a-InGaZnO4 (low density, 5.24 g/cc), In atom (bonded to 5 O at 2.06 to 2.15 Å), defect-free, quenched sample 1 by r2SCAN (remark: such values missed their lab check, which had only other elements; a learned potential made the glass) => C_Q(¹¹⁵In) 219 MHz, quadrupole asymmetry parameter η 0.48
pristine Mo(110), reaction MoOCl4 → MoOCl3* + Cl* at a full inhibitor layer of butylphosphonic acid (bound by BuPO3H2 → PC4H10O3* + ½ H2; 5.9 per nm²), 1.54 nm² cell, gas at 10 Pa by transition-state theory on optB88-vdW//r2SCAN+rVV10 (remark: not checked against measurements; each molecule is taken to wait as the bound ion; from a constrained structure, not a true saddle; the adsorbed precursor is ionized, so this holds only at about one per cell; with estimated vibrations) => log k (base 10, k in s⁻¹) for the surface reaction from the adsorbed state at 400 °C -42.3
Si(100)-(2×1), with one H on each dimer atom, etch step (*O)(*Si)(*SiH)SiF + HF(g) + H2O(g) → (*O)(*SiH)SiF2 + *SiH + H2O(g) (HF breaking the Si-Si back bond, with H2O as the proton's relay; O inserted in one of its back bonds), 1.18 nm² cell by rev-vdW-DF2//r2SCAN+rVV10 (remark: r2SCAN+rVV10 missed its lab check on barriers; a higher saddle may lie on the way; the saddle covers only a later part of the step) => activation energy from the adsorbed state 0.93 eV, transition state energy E_TS referenced to the free reactants 0.09 eV
bond scission of adsorbed COOH that gives CO2* and H* on ruthenium (10-11) by RPBE//rev-vdW-DF2 (remark: not checked against measurements) => reaction energy with each species adsorbed separately -0.18 eV
α-cristobalite SiO2 (101) with silanol number α_OH = 4.9 nm⁻² (single silanols), C atom (in C4H8O; bonded to 2 H and 2 C; one of 2 alike) of reacted butanal (turned into C4H9O2 (with OH from the slab, on Si)), coverage 0.61 per nm² by HSE06 ΔSCF on r2SCAN+rVV10 geometries (remark: its lab check passed, but had no case like this; other products may be lower) => C 1s core-level binding energy (CLBE, from the surface's pre-adsorption vacuum level, aligned to one measured peak) 290.16 eV
CH2CNH* on Hf/N-terminated HfN(100) by r2SCAN+rVV10//rev-vdW-DF2 (remark: the same calculation in rev-vdW-DF2 missed its lab check on binding energies) => G_ads (harmonic), 10 Pa, 200 °C -1.65 eV, G_ads (harmonic), 10 Pa, 300 °C -1.37 eV, G_ads (harmonic), 10 Pa, 400 °C -1.09 eV
cubic Cu [Fm-3m], substitutional Al-P pair (both on Cu sites), 108-site supercell, 2.71 Å apart, on lattice sites 2.53 Å apart, sharing 4 host neighbours by r2SCAN => d_min(P-Cu) 2.43 angstrom, off-center displacement of P 0.12 angstrom
beta-Ga2O3 [C2/m], C_O center, on the O site with 3 Ga neighbours at a mean 1.91 Å, net spin 1 μB at charge +3 and 0 μB at charge +2, in a metastable form at charge +3 by r2SCAN (remark: it has rearranged away from the named sites; one charge is never the lowest (negative U); such energies were too low in their lab check) => vertical emission energy for recombination of a conduction band electron with the defect in charge state +3 0.86 eV
WO3 [P21/c], interstitial As, in the growth that favours it most, with chemical potentials relative to the elements of 0 eV for As by r2SCAN with HSE06 band edges + a hydrogenic model with r2SCAN's band mass (remark: a lower state may be missing; not checked against measurements) => formation energy at the VBM for charge state +2 -4.34 eV, formation energy at the VBM for charge state +1 -1.28 eV, formation energy at the VBM for charge state 0 1.81 eV
H3PO4-mediated Si–O bond scission in the SiO2 model cluster Si(OH)3-OSiH3 in water, 3 further explicit waters, etchant at 1 mol/L, an alternative to the lowest path found, associative path by PBE0-D3(BJ)/SMD//B3LYP-D4 (remark: this method missed its lab check) => overall free-energy barrier ΔG‡ (25 °C, largest climb from the reactants or any earlier minimum) 81.1 kJ mol⁻¹
a-GaZnO (Ga:Zn = 5:1), O atom (bonded to 3 Ga at 1.82 to 1.97 Å) (the higher in coupling of 2 such), defect-free, quenched sample 1 by r2SCAN with semicore states (remark: such values missed their lab check; a learned potential made the glass) => ¹⁷O C_Q 6.42 MHz
bare Rh(111) surface, O atom (bonded to H and C) of intact adsorbed HCOOH, coverage 1.01 per nm² by RPBE ΔSCF on r2SCAN+rVV10 geometries (remark: at best metastable, as a reacted form is lower) => oxygen 1s electron binding energy below the Fermi level after calibration against a single experimental peak 533.14 eV
gaseous Zn(NHMe)2, name: bis(methylamido)zinc by ωB97X-D3(BJ) => ZPE 2.912 eV
the gas-phase dissociative ionization e⁻ + GaMe2(OiPr) → GaMe2⁺ + OiPr + 2 e⁻ by PBE0-D3(BJ)//ωB97X-D3(BJ) (remark: not checked against measurements) => thermochemical threshold E_th(0 K) 9.85 eV
hexagonal VSi2 [P6_222], suspended (0001)-oriented film, 0.84 nm in thickness,, 4 atomic layers by PBEsol on rescaled r2SCAN geometries => max. site magnetic moment 1.02 μB, lowest site magnetic moment (largest moment taken as positive) -0.01 μB, signed sum of atomic magnetic moments in the 12-atom cell 2.24 μB
amorphous Si3N4 with surface densities of 4.3 NH2 and 4.3 NH per nm², RuO4 adsorbed on a full inhibitor layer of HCOOH (bound by HCOOH + NH2* → CHO2* + NH3; 4.3 per nm²), less one molecule per cell,, 1.16 nm² cell by transition-state theory on HSE06-D3(BJ)//r2SCAN+rVV10 (remark: not checked against measurements; one patch of a glass that a learned potential made; the slab has a lower form; with estimated vibrations) => Arrhenius E_a for molecular desorption at 250 °C 0.50 eV, log10[k_des,mol (s⁻¹)] at 150 °C 9.4, log10[k_des,mol (s⁻¹)] at 250 °C 10.6, log10[k_des,mol (s⁻¹)] at 350 °C 11.4
amorphous Al2O3 with 7.2 F/nm², ligand transfer F* + Sn(acac)2 → acac* + SnF(acac), which hands acac to a top Al atom (originally bonded to 2 O and 2 F), 1.11 nm² cell by r2SCAN+rVV10 (remark: one patch of a glass that a learned potential made; the surface is metastable, as it has a lower form) => atomic charge of the reacting Al atom at the transition state from Bader analysis 2.61 e, atomic charge of the reacting F atom at the transition state from Bader analysis -0.86 e, atomic charge of the reacting Sn atom at the transition state from Bader analysis 1.50 e
O-vacancy defect near the interface of an amorphous HfO2 film on amorphous Al2O3, 0.5 Å into the amorphous Al2O3 from interface 2, at a site bonded to 2 Al + 1 Hf by HSE06 (remark: one site in one model; a metastable level; the glass itself may hold the carrier; this method missed its lab check) => Fermi level above the amorphous Al2O3 VBM at which charge states -1 and -2 have equal formation energy 4.66 eV, E_C − E_t (-1/-2, a-Al2O3) 0.78 eV
cubic SrMg [Pm-3m] by r2SCAN + Boltzmann transport with electron-phonon scattering (remark: this method missed its lab check) => intrinsic (phonon-limited) resistivity ρ at 295 K 18.1 micro-ohm cm, electron mean free path λ at 295 K, from the ρλ product and the phonon-limited resistivity 7.91 nm
loss of CO from Pt(CO)3 to give Pt(CO)2 in the gas phase by B2GP-PLYP-D3(BJ)//ωB97X-D3(BJ) (remark: not checked against measurements) => bond dissociation energy at 0 K 0.99 eV
cubic diamond (C), Al_C center, in its lowest form at each charge by DD-r2SCAN => relaxation volume at charge +1, Fermi level at the top of the valence band 10.1 Å^3, Ω_rel for q = +1 with E_F at the conduction-band minimum 11.0 Å^3, change in formation energy per unit tensile biaxial strain in the (001) plane for charge state +1 with the Fermi level at the valence band maximum -529 meV/%, dE_f/dε for uniaxial stress ∥ [110] (ε > 0 in tension, q = +1, E_F = E_VBM, min. over orientations) -291 meV/%, formation energy change per unit tensile strain under [110] uniaxial stress, highest value over orientations, q = +1, E_F at the valence band maximum -232 meV/%
2H-MoSe2 (space group P63/mmc) doped with 2.0×10²¹ cm⁻³ chlorine occupying 6.25% of the selenium sites, bulk layered crystal, periodic array of neutral dopants, at the undoped r2SCAN+rVV10 lattice, no spin-orbit coupling by HSE06 on r2SCAN+rVV10 geometries (remark: not checked against measurements; its carriers are neither clearly free nor bound; the conduction band edge is ill-defined) => shift on doping of the fourth-lowest level into which the conduction band edge splits (majority spin) 0.132 eV, spectral weight of the fourth-lowest level into which the conduction band edge splits (majority spin) 17 %
orthorhombic Si2N2O [Cmc2_1], H_i center, charge 0, spin 1/2, about Cs symmetry, nucleus: O with 2 Si at 1.62 Å, 2.34 Å from the atom with the most spin by r2SCAN on HSE06 geometries (remark: this charge is never the stable one; in a test radical the isotropic part was over 25% off the all-electron value) => ¹⁷O A_iso -26.5 MHz, anisotropic ¹⁷O hyperfine coupling constant b (A∥ = a + 2b) -6.17 MHz
pair of neutral Be and Sn atoms in vacuum, lowest electronic state found, spin-unrestricted by scalar-relativistic r2SCAN => number of excess majority-spin electrons at a distance of 1.5 Å 2, number of excess majority-spin electrons at a distance of 1.6 Å 2, number of excess majority-spin electrons at a distance of 1.8 Å 2, number of excess majority-spin electrons at a distance of 2 Å 2, number of excess majority-spin electrons at a distance of 2.2 Å 2
the gas-phase ion-pair formation e⁻ + SbHF2 → SbHF⁺ + F⁻ + e⁻ by B2GP-PLYP-D3(BJ)//ωB97X-D3(BJ) (remark: not checked against measurements) => thermochemical threshold E_th(0 K) 9.90 eV
hexagonal HfOsSi [P-62m] by r2SCAN (remark: not checked against measurements; the phonons aren't converged; the lattice has imaginary phonons at 295 K in one or more functionals) => resistivity–mean free path product for transport along a, constant-λ approximation 33.7 ×10⁻¹⁶ Ω m², c-axis ρ₀λ figure of merit in the constant-mean-free-path approximation 6.88 ×10⁻¹⁶ Ω m², ρλ averaged over directions at constant λ 14.7 ×10⁻¹⁶ Ω m²
Ga in place of Zn at the 180° domain wall on (21-30) in wurtzite ZnO, an IDB* with a kink every 2½ cells, whose step moves those kinks, charge +1, one defect per 89 Å² of wall by LDA on r2SCAN+rVV10 geometries (remark: not checked against measurements) => domain-wall motion barrier without the defect, for the same wall area 0.524 eV
a free-standing (111) film of 5 cation layers cut from cubic (Fm-3m) HfO2, bare, held to its symmetry by r2SCAN+rVV10 (remark: not checked against measurements) => total energy of the corresponding bulk phase relative to the bulk m-phase (P21/c) 203.1 meV per cation
amorphous In-Ga-Zn-O (In:Ga:Zn = 1:1:2), In atom (bonded to 6 O; 3.93 Å from the defect) at an O vacancy holding one H (charge +1; as H on metal; the missing O was bonded to 3 In and 1 Zn; nearest metals Zn at 1.9 Å, In at 2.2 Å, In at 2.3 Å, In at 2.7 Å and Zn at 3.6 Å) by r2SCAN (remark: such values missed their lab check, which had only other elements; a learned potential made the glass; includes a lasting rearrangement of the glass) => C_Q(¹¹⁵In) 192 MHz, quadrupole asymmetry parameter η 0.42
an isolated pair of neutral Cr and Xe atoms, lowest electronic state found, relative to the separate atoms by scalar-relativistic LDA (remark: not checked against measurements) => potential energy of interaction with the atoms 0.7 Å apart 645.3 eV, potential energy of interaction with the atoms 0.8 Å apart 404.3 eV, potential energy of interaction with the atoms 0.9 Å apart 263.4 eV, potential energy of interaction with the atoms 1 Å apart 173.0 eV, potential energy of interaction with the atoms 1.1 Å apart 113.0 eV, potential energy of interaction with the atoms 1.2 Å apart 76.06 eV
initially bare InP(110), after adsorbing 2.7 F per nm², 1.47 nm² cell by r2SCAN+rVV10 (remark: a rebuilt layer, which a real surface needn't reach) => Bader charge before modification (mean), lifted surface In bonded to 1 added F 0.87 e, final mean Bader charge on lifted surface In with 1 bonds to added F 0.73 e, initial mean length of the In–P back bonds that survive modification, for surface In that ends up lifted and bonded to 1 added F 2.519 angstrom, mean intact In–P back-bond length after modification for a raised surface In atom bound to 1 added F 3.043 angstrom